Calculated properties

bare Ta(110), reaction SiH3(NiPr2) → SiH3* + NiPr2* (dissociative adsorption), 1.23 nm² cell by RPBE//r2SCAN+rVV10 (remark: not checked against measurements; other bonds change too) -> reaction energy relative to the separated reactants -1.83 eV
the reaction SiH4* → SiH3* + H* on Si-terminated tetragonal MoSi2(112) precovered with 9.7 F per nm², 1.24 nm² cell by RPBE//rev-vdW-DF2 (remark: not checked against measurements; the surface itself rearranges; may include a further rebuilding of the surface) -> surface reaction energy ΔE, each adsorbate in its own cell 0.15 eV
AlClI* → AlI* + Cl* step on a η2-CuAl(001) slab with Al/Cu termination, Miller indices referred to axes b < c < a by RPBE//rev-vdW-DF2 (remark: this method puts whole depositions too far uphill) -> surface reaction energy ΔE, each adsorbate in its own cell -0.13 eV
formation of 2 O* from surface-bound O2 on the (0001) facet of Ru with CH3 already adsorbed at an areal density of 5.9 nm⁻², 1.02 nm² of surface per periodic cell by rev-vdW-DF2 (remark: not checked against measurements; an adsorbed state may be short-lived) -> surface reaction energy ΔE, each adsorbate in its own cell -3.28 eV
cyclo[C(CH3)(SiCl2)CHCHCHCH]* → cyclo[C(CH3)(SiCl)CHCHCHCH]* + Cl* step on ZrSi2(021) (Si termination, axes c < a < b) by rev-vdW-DF2 (remark: not checked against measurements) -> surface reaction energy ΔE, each adsorbate in its own cell -0.60 eV
decomposition of CH2CHCH2* to CH2CHCH* + H* over Al/Rh-terminated RhAl(110) in the presence of coadsorbed Al(CH3) (4.0 nm⁻²), 1.01 nm² of surface per periodic cell by RPBE//rev-vdW-DF2 (remark: not checked against measurements) -> surface reaction energy ΔE, each adsorbate in its own cell 0.69 eV
hydroxylated α-Al2O3 substrate, (0001) face, bridging OH site density 15.3 nm⁻², reaction O-H* + O-SiH2(NEt2)* → (O)2SiH2* + HNEt2 (later ligand exchange; following O-H* + SiH2(NEt2)2 → O-SiH2(NEt2)* + HNEt2; the grafted Si is bonded to one O of the surface), cell cross-section 1.37 nm² parallel to the surface by ωB97M-V//r2SCAN+rVV10 (remark: not checked against measurements) -> energy of reaction to the separated products, best of the sites examined 0.48 eV
surface step Rh(CH2CHCH2)* + H* → Rh* + CH3CHCH2* on the Rh(100) surface by r2SCAN+rVV10//rev-vdW-DF2 (remark: this method puts whole depositions too far uphill) -> surface reaction energy ΔE, each adsorbate in its own cell 0.42 eV
the reaction Si(CH3)3(OH)* → Si(CH3)3* + OH* on W(110) by optB88-vdW//rev-vdW-DF2 (remark: not checked against measurements) -> surface reaction energy ΔE, each adsorbate in its own cell -0.43 eV
α-quartz SiO2(0001) with 9.7 F per nm², etch step (*O)SiF3 + *Si-F → *O-*Si + SiF4(g) (SiF4 leaving, with a neighbour's F; once the site has reacted with 1 HF), 1.44 nm² cell by r2SCAN+rVV10 (remark: this method missed its lab check on desorption) -> reaction energy (products separated) 2.80 eV
reaction Sc(MeCp)3* → Sc(cyclo[C(CH2)CHCHCHCH])(MeCp)2* + H* on Sc/Si-terminated ScSi(010) (axes c < a < b) by optB88-vdW//rev-vdW-DF2 (remark: this method puts whole depositions too far uphill; an adsorbed state has a lower form, perhaps behind a barrier; an adsorbate's ring lies on the surface, and has nearly left its metal) -> surface reaction energy ΔE, each adsorbate in its own cell -1.14 eV
surface step Si2H6* + F* → SiH3SiH2* + HF* on an Mo(321) slab carrying 10.8 preadsorbed F atoms per nm², 1.11 nm² of surface per periodic cell by optB88-vdW//rev-vdW-DF2 (remark: not checked against measurements; an adsorbate has partly split; an adsorbed state may be short-lived; it may split as it lands) -> surface reaction energy ΔE, each adsorbate in its own cell 0.60 eV
the reaction RuF5* → RuF4* + F* on Al-terminated RuAl(100) precovered with 11.2 F per nm², 1.07 nm² cell by optB88-vdW//rev-vdW-DF2 (remark: this method puts whole depositions too far uphill; the surface itself rearranges; the layer rearranges into a higher form than its reference, and a lower one may exist) -> surface reaction energy ΔE, each adsorbate in its own cell -1.36 eV
reaction Ti(CH3)2Cp2* → Ti(CH3)2(Cp)* + (Cp)* on Si-terminated TiSi(210) (axes b < c < a) by optB88-vdW//rev-vdW-DF2 (remark: this method puts whole depositions too far uphill) -> surface reaction energy ΔE, each adsorbate in its own cell -1.07 eV
the reaction Zr(C2H5)Cl3* → Zr(C2H4)Cl3* + H* on Al-terminated D023-ZrAl3(110) by RPBE//rev-vdW-DF2 (remark: this method puts whole depositions too far uphill) -> surface reaction energy ΔE, each adsorbate in its own cell 0.05 eV
the reaction Hf(MeCp)* → Hf* + (MeCp)* on Si-terminated HfSi(210) (axes b < c < a) by optB88-vdW//rev-vdW-DF2 (remark: this method puts whole depositions too far uphill) -> surface reaction energy ΔE, each adsorbate in its own cell 1.44 eV
conversion of surface-bound cyclo[CCH(O)CH2CH2CHCHCH2CH2] to cyclo[CCH(O)CH2CH2CCHCH2CH2] by O adatoms, with OH* as co-product, on Ir(100) by rev-vdW-DF2 (remark: not checked against measurements) -> surface reaction energy ΔE, each adsorbate in its own cell -0.60 eV
bond scission of adsorbed CHNH that gives CH* and NH* on the Al-terminated (100) surface of NiAl by optB88-vdW//rev-vdW-DF2 (remark: not checked against measurements) -> surface reaction energy ΔE, each adsorbate in its own cell -0.24 eV
Pt(CH3)2(CO)2* + O* → Pt(CH3)2(CO)* + CO2* on Pt(111) by r2SCAN+rVV10//rev-vdW-DF2 (remark: this method puts whole depositions too far uphill) -> surface reaction energy ΔE, each adsorbate in its own cell -0.21 eV
Hf(NH2)F4*-to-Hf(HF)(NH)F3* step over the Hf/N-terminated HfN(100) facet by optB88-vdW//rev-vdW-DF2 (remark: this method puts whole depositions too far uphill) -> surface reaction energy ΔE, each adsorbate in its own cell 2.29 eV
TiSi2(131) surface step SiBr2CH3(ad) → SiBrCH3(ad) + Br(ad) (Strukturbericht C54, Si/Ti-terminated, cell edges a < b < c) by r2SCAN+rVV10//rev-vdW-DF2 (remark: not checked against measurements) -> surface reaction energy ΔE, each adsorbate in its own cell -0.38 eV
decomposition of chemisorbed or physisorbed SiClCH3 to surface-bound SiCH3 and Cl on Si/Ti-terminated Ti5Si3(0001) by optB88-vdW//rev-vdW-DF2 (remark: not checked against measurements; the program warned about an electronic state) -> surface reaction energy ΔE, each adsorbate in its own cell -1.06 eV
hydroxylated bixbyite In2O3(111) with 3.4 bridging OH/nm², reaction O-H* + WF6 → O-WF5* + HF (first ligand exchange), cell cross-section 1.78 nm² parallel to the surface by ωB97M-V//r2SCAN+rVV10 (remark: not checked against measurements) -> reaction energy at the most stable site found, from separated reactants to separated products -1.56 eV
hydroxylated β-Ga2O3(010), with 5.8 terminal OH and 5.8 bridging OH per nm², reaction O-GaEt2* + O3 → O-GaEt(CH2CH2-OOOH)* (oxidant's insertion; following O-H* + GaEt3 → O-GaEt2* + C2H6; the grafted Ga is bonded to one O and one OH of the surface), 1.37 nm² cell by HSE06-D3(BJ)//r2SCAN+rVV10 (remark: not checked against measurements) -> reaction energy relative to the separated reactants -2.18 eV, reaction energy at the most stable site found, from separated reactants to product -2.72 eV
amorphous phase of SnO2, reaction Sn-O + CH3OH → Sn-OCH3 + H-O of one molecule with one Sn-O bond, mean from a sample of 3 typical bonds by r2SCAN on r2SCAN+rVV10 geometries (remark: the same calculation in r2SCAN+rVV10 missed its lab check on reaction energies; a learned potential made the glass; the search is unsure in glasses with a metal; many such bonds gave no path; at some sites the attacked bond doesn't fully break; at some sites it includes a lasting rearrangement of the glass) -> reaction energy ΔE referenced to the isolated molecule and the bare glass, negative if favorable 3.41 eV
Si(110):H (1 H per top Si), etch step (*Si)(*SiH)2SiCl + Cl2(g) → (*SiH)2SiCl2 + *SiCl (Cl2 breaking the Si-Si back bond), computational cell spanning 1.25 nm² in the surface plane by RPBE//r2SCAN+rVV10 (remark: not checked against measurements) -> reaction energy from separated reactants to product -1.63 eV
surface reaction CH3N(C)CHCH(O)N(CH3)CH3_ads → CH3N(C)CHCH(O)N(CH2)CH3_ads + H_ads on single-crystal Co(0001) by RPBE//rev-vdW-DF2 (remark: not checked against measurements) -> surface reaction energy ΔE, each adsorbate in its own cell 0.30 eV
I elimination from adsorbed SiH2I2 to adsorbed SiH2I on Si-terminated CoSi2(111) carrying 3.4 EtCp/nm², 1.49 nm² of surface per periodic cell by r2SCAN+rVV10//rev-vdW-DF2 (remark: not checked against measurements; the layer rearranges into a higher form than its reference, and a lower one may exist; the layer has a lower arrangement that the search missed) -> surface reaction energy ΔE, each adsorbate in its own cell -0.86 eV
amorphous Si2N2O with 1.7 NH2, 3.4 OH and 3.4 NH per nm², etch step (*NH)(*O)Si(OH)2 + H2O(g) → (*NH)Si(OH)3 + *OH (H2O breaking the Si-O back bond; once the site has reacted with 1 H2O), at the Si that starts bonded to O at 1.62, O at 1.63, O at 1.66 and N at 1.71 Å, whose 1.66 Å bond breaks, 1.18 nm² cell by HSE06-D3(BJ)//r2SCAN+rVV10 (remark: not checked against measurements; its edge-sharing tetrahedra may be unusually reactive; one patch of a glass that a learned potential made; one site of one small amorphous model; the surface is metastable, as it has a lower form) -> reaction energy from separated reactants to product 0.26 eV
SiH3Cl* ⟶ SiH2Cl* + H* on a 7.6 nm⁻² Si-precovered, Si-terminated IrSi(011) surface (b < a < c), 1.57 nm² of surface per periodic cell by optB88-vdW//rev-vdW-DF2 (remark: not checked against measurements) -> surface reaction energy ΔE, each adsorbate in its own cell -0.94 eV
amorphous phase of ZnSnO3, reaction Sn-O + HF → Sn-F + H-O of one molecule with one Sn-O bond, attack on Sn with 5 O ligands, at one bond of length 2 Å selected for a low TS, leaving O attached to 2 Sn and 1 Zn at 126° and 132° relative to the bond by r2SCAN on r2SCAN+rVV10 geometries (remark: the same calculation in r2SCAN+rVV10 missed its lab check on reaction energies; a learned potential made the glass; the search is unsure in glasses with a metal; the molecule falls apart with no barrier; the attacked bond doesn't fully break) -> reaction energy ΔE referenced to the isolated molecule and the bare glass, negative if favorable -0.04 eV
cleavage of CCCHCCF* into CCCHCC* and F* on the Al/Cu-terminated (101) surface of θ-phase CuAl2 by rev-vdW-DF2 (remark: not checked against measurements) -> surface reaction energy ΔE, each adsorbate in its own cell -1.75 eV